formula & system & functional & remark & result \\
\hline
HfO₂ (Pca2₁) doped with Sn at 6.25% of the cation sublattice & biaxially strained (-2%) (001) film, single Hf₃₀Sn₂O₆₄ SQS, coherent polarization reversal by exchange of the polar and nonpolar spacer layers & GGA-PBEsol & not checked against measurements & activation barrier for ferroelectric switching 81.2 meV per formula unit; energy of the polarization-reversed state with respect to the starting state, for a fixed dopant arrangement 0.0 meV per formula unit; P_s = ΔP/2 along the c axis 59.3 μC/cm2 \\
reaction SiCH3* + H* → CH4* + Si* on Ni/Si-terminated NiSi(010) (axes b < a < c) & - & optB88-vdW//rev-vdW-DF2 & the same calculation in rev-vdW-DF2 missed its lab check & activation energy E_a (reference: reactants adsorbed separately) 2.05 eV \\
amorphous In-Ga oxide (In:Ga = 1:5) & Ga atom (bonded to 4 O; 3.41 Å from the defect) at an O vacancy holding one H (charge +1; as H on metal; the missing O was bonded to 3 Ga; nearest metals Ga at 1.7 Å, Ga at 2.1 Å, Ga at 2.2 Å, Ga at 3.4 Å and Ga at 3.6 Å) & r²SCAN & such values missed their lab check; a learned potential made the glass; the structure isn't a minimum in HSE06 & ⁷¹Ga C_Q 21.2 MHz; EFG tensor asymmetry 0.67 \\
regular Ge–Ge bond near the Ge(001)/GeO₂ interface & 1.1 Å into the Ge from interface 1, total charge 0, reaction: Ge-Ge + HCl → Ge-Cl + H-Ge & r²SCAN & one path at one site in one model; may include a change elsewhere in the stack; an end point may not be fully relaxed; not checked against measurements & energy of the reaction-path starting point relative to the neutral site and HCl at infinite separation 0.52 eV; energy of the transition state with respect to the neutral site plus free HCl 2.35 eV \\
Ge(100)-(2×1):H (one H on each dimer atom) with 4.7 H per nm² replaced by Cl & surface unit cell of 1.28 nm² & r²SCAN+rVV10 & - & mean Bader charge before modification of surface Ge bonded to 1 Cl of the added atoms 0.31 e; post-modification mean Bader charge of surface Ge bound to 1 added Cl 0.50 e; mean d(Ge–Ge) of intact back bonds, pre-modification, surface Ge receiving 1 added Cl 2.463 Å; final mean length of surviving Ge–Ge back bonds at surface Ge coordinated by 1 added Cl 2.471 Å \\
a shorted capacitor of tetragonal (P4mm) KNbO3 (001) between TiN(001) electrodes & 17 cation planes thick, ending in KO, rock-salt TiN strained to fit the film, started as one domain, polarity named as it started, at the interface that the polarization points away from & r²SCAN+rVV10 & not checked against measurements; the electrode is strained by up to 6.0%; the film split into two opposed domains, so its polarization and field are only means & density of atomic contacts across the interface between film-side O and electrode-side Ti 6.3 per nm²; shortest contact distance between film O and electrode Ti atoms 1.76 Å; ⟨d⟩ of O(film)–Ti(electrode) contacts 1.76 Å; density of atomic contacts across the interface between film-side K and electrode-side Ti 31.7 per nm²; shortest contact distance between film K and electrode Ti atoms 3.03 Å; ⟨d⟩ of K(film)–Ti(electrode) contacts 3.43 Å \\
*CCCH₂CHC(O)O → *CCCH₂CC(O)O + *H over Ir(100) & - & harmonic transition-state theory on optB88-vdW//rev-vdW-DF2 & the same calculation in rev-vdW-DF2 missed its lab check on barriers & log10 of the forward rate constant in s⁻¹ at 200 °C 9.0; log10 of the forward rate constant in s⁻¹ at 300 °C 9.9; log10 of the forward rate constant in s⁻¹ at 400 °C 10.5; log₁₀(k_−1/s⁻¹), reverse step, per site with θ = 1 for each reacting adsorbate, T = 300 °C 6.5 \\
amorphous Ga-Zn oxide (Ga:Zn = 1:1) & O atom (bonded to 2 Ga and 2 Zn at 1.91 to 2.13 Å), defect-free, quenched sample 8 & HSE06 on r²SCAN geometries & such values missed their lab check; a learned potential made the glass & electric quadrupole coupling constant C_Q of the O-17 nucleus -3.56 MHz \\